Compound  Symmetry  System  Method  Remark  Result
adsorbed RhCl(PF3)2 on Rh(211) with preadsorbed NH at 7.9 per nm²  -  lateral cell area: 1.78 nm²  optB88-vdW//rev-vdW-DF2  the same calculation in rev-vdW-DF2 missed its lab check on clean surfaces; an adsorbed state may be short-lived; it may split as it lands; a bond is so stretched that an adsorbate may be little more than its pieces  shift in adsorption energy vs. the clean surface (positive if weaker) 1.56 eV
oxygen vacancy with an added nitrogen atom near the interface of SiO2 deposited on the polar faces of GaN  -  depth 0.7 Å in a-SiO2 from interface 1 with the Ga face (0001) of GaN  HSE06  one site in one model; not checked against measurements  E_pass (vs. N2 molecules, E_F at GaN midgap, exothermic if negative) 0.12 eV; ΔE_pass for NH3 → 3/2 H2 passivation (exothermic < 0), E_F at midgap of GaN 1.23 eV
amorphous Ga-Zn oxide (Ga:Zn = 1:2)  -  H atom (neighbours Zn at 1.60 Å (which has 3 O), Zn at 1.76 Å (4 O); nearest O at 2.47 and 2.49 Å) at an O vacancy holding one H (charge -1; as H on metal; the missing O was bonded to 1 Ga and 2 Zn; nearest metals Zn at 1.3 Å, Zn at 2.0 Å, Ga at 2.7 Å, Ga at 3.2 Å and Ga at 3.4 Å)  HSE06 on r2SCAN geometries  such values missed their lab check, which had only other elements; a learned potential made the glass; metals trap two of the electrons, and in HSE06 such forms are almost never as stable as charge +1  ²H NMR quadrupolar coupling parameter C_Q 0.051 MHz; EFG asymmetry parameter η 0.87
α-Al2O3  R-3c  vanadium (V, which isn't a vacancy) on Al's site, charge +1, spin 1/2, about C1 symmetry, nucleus: V with 6 O at 1.80 to 2.00 Å, part of the defect and with the most spin  PBEsol on HSE06 geometries  not checked against measurements  quadrupole coupling constant e²qQ/h for ⁵¹V -7.96 MHz
zinc-blende SiC  -  boron–boron defect pair (BC–BSi), 3C polytype, charge +1, spin 1/2, about Cs symmetry, nucleus: B with 3 Si at 1.93 to 1.99 Å, part of the defect and with the most spin  HSE06  probably depends on the cell's size  ¹¹B quadrupolar coupling constant C_Q 5.11 MHz; EFG asymmetry parameter η 0.59; integrated spin magnetization in the atom's Voronoi volume 0.276 electrons; local s-channel spin population (PAW-sphere projection) 0.007 electrons; integrated p spin density inside the atomic PAW sphere 0.167 electrons
tantalum carbide Ta2C  No. 164  F bound to the C vacancy, F neighboring 6 Ta, incl. C vacancy formation, μ_F from HF with H2 as product, μ_C from pure C  RPBE on rescaled r2SCAN geometries  not checked against measurements  solution energy without ZPE correction 4.58 eV; solution energy E_sol with r²SCAN ZPE 4.52 eV
tungsten carbide W2C  No. 162  palladium incorporated on the carbon sublattice (PdC), lowest-energy inequivalent site  PBEsol on r2SCAN geometries  not checked against measurements  solution energy of Pd relative to bulk Pd and diamond 5.09 eV
InMe3 adsorbed on GaN(10-10), with one OH on each top Ga and one H on each top N  -  not dissociated, surface concentration 1.01E14 cm-2  r2SCAN+rVV10  at best metastable, as a reacted form is lower in r2SCAN+rVV10  shortest In(adsorbate)-O(surface) bond length 2.30 Å; maximum adsorption-induced In–C bond length change 0.041 Å
bare C54-TiSi2(001)  -  C atom (bonded to 3 H and N; C-N 1.47 Å; one of 3 alike) of intact adsorbed W(NtBu)2(NMe2)2, coverage 0.64 per nm²  r2SCAN on r2SCAN+rVV10 geometries  the thin slab distorts; the surface is metastable, as it has a lower form; partly dissociated, with a bond stretched by over 18%; a bond of the surface opens  Bader atomic charge q(C) in the electronic ground state 0.31 e; Bader charge on C in the core-hole state, including the charge of the hole -0.80 e; screening electrons gained by the adsorbate with the core hole (Bader count, which overstates charge transfer) 0.54; range of initial-state C 1s core-level shifts among like atoms (max − min) 0.08 eV
otherwise clean Si(001)-2×1, with its top layer of Ge  -  reaction SiH2Cl* → SiH2* + Cl* (decomposition of an adsorbed fragment; the group's Cl moves to a surface Ge atom that is three or more bonds from its site, and its Si atom bonds to a surface Ge atom that is two bonds from its site) at the two atoms of one dimer (Ge-SiH2Cl and Ge-Cl), 2.36 nm² cell  transition-state theory on r2SCAN+rVV10  this method missed its lab check on barriers; the reference surface relaxed to a lower form  log10 of the rate coefficient for crossing the barrier, in s⁻¹, at 400 °C 6.2; log10 of the rate coefficient for crossing the barrier, in s⁻¹, at 600 °C 7.5; log10 of the rate coefficient for crossing the barrier, in s⁻¹, at 800 °C 8.3; log10 of the rate coefficient for crossing the barrier, in s⁻¹, at 1000 °C 8.8
inward diffusion of S at the Nb(110) surface  -  1.6 S atoms/nm², from its most stable site up to 2.15 Å deep to that 2.15 to 4.3 Å deep  BEEF-vdW on rescaled rev-vdW-DF2 geometries  not checked against measurements; a host atom moved far off its site  energy barrier for the entire pathway, neglecting zero-point vibrational energy 1.85 eV
initially bare tetragonal SrTiO3(001), SrO-ended, after adsorbing 14.9 HF per nm²  -  1.21 nm² cell  r2SCAN+rVV10  a rebuilt layer, which a real surface needn't reach  pre-modification mean Bader charge of surface Ti that becomes bonded to 1 added F 2.32 e; post-modification mean Bader charge of surface Ti bound to 1 added F 2.34 e; pre-modification average Ti–O back-bond distance (bonds that remain unbroken) at surface Ti sites that bind 1 added F 1.957 Å; avg. Ti-O back bond length, modified surface, intact bonds, surface Ti with 1 added F 1.948 Å
H/Si(110) at a coverage of one H on every top-layer Si atom  -  etch step (*Si)(*SiH)2Si• + CHF3(g) → (*Si)(*SiH)2SiF + CHF2(g) (the dangling bond taking F from CHF3), 1.25 nm² slab model  transition-state theory on HSE06-D3(BJ)//r2SCAN+rVV10 with a CCSD(T) cluster correction  this method missed its lab check on barriers; semilocal DFT tends to lower or remove radicals' barriers  log10 of the reaction rate per free site in s⁻¹ from the gas phase at 1 Torr and 25 °C -22.8; log10 of the reaction rate per free site in s⁻¹ from the gas phase at 1 Torr and 250 °C -11.6; log10 of the reaction rate per free site in s⁻¹ from the gas phase at 1 Torr and 600 °C -5.4; log10 of the rate constant in s⁻¹ for passage from the adsorbed state through the TS at 25 °C -14.3
vitreous TiSi2O6  -  one HCl molecule, at one cell's bottleneck, in a ring of 1 Ti, 7 Si and 8 O atoms, centred 1.75 Å from the nearest atom of the undisturbed glass, closest contact H to O 1.73 Å  transition-state theory on r2SCAN+rVV10  not checked against measurements; a learned potential made the glass; for the intact gas, which may also react with the glass; uncertain by an order of magnitude or more; a real film may be far more permeable  common logarithm of that cell's permeation coefficient in mol/(m s Pa) for a dilute gas at 200 °C -29.4; common logarithm of that cell's permeation coefficient in mol/(m s Pa) for a dilute gas at 400 °C -25.3; common logarithm of that cell's permeation coefficient in mol/(m s Pa) for a dilute gas at 900 °C -21.0
chd* → cyclo[CH2CHCHCHCHCH]* + H* on Mo(110) at an I precoverage of 5.3 nm⁻²  -  1.12 nm² cell, chd: 1,3-cyclohexadiene  RPBE//rev-vdW-DF2  the layer rearranges into a higher form than its reference, and a lower one may exist  ΔΔE_TS (covered − clean, each vs. gas phase) 2.80 eV
tetragonal (P42/nmc) ZrO2 with Be on 3.12% of the cation sites and compensating vacancies on 1.56% of the O sites  -  clamped to the polar phase's (111) plane at -2% biaxial strain, in its own lowest orientation, one quasi-random Zr31BeO63 cell  LDA  the same calculation in r2SCAN+rVV10 missed its lab check  ΔE relative to the polar Pca2_1 film -47.9 meV per formula unit